r2SCAN+rVV10 gives BiNbO4 (P2/c, #13) a net magnetization of 0.0 μ_B/atom.
r²SCAN predicts that Nb12SnGe3 (Fm-3, #202) has a net magnetization of 0.0 μ_B/atom.
r²SCAN gives SrMgOTe (P63mc) a net magnetization of 0.0 μ_B/atom.
r²SCAN gives Ba9Sn5Br16 (Pmn21, #31) a net magnetization of 0.0 μ_B/atom.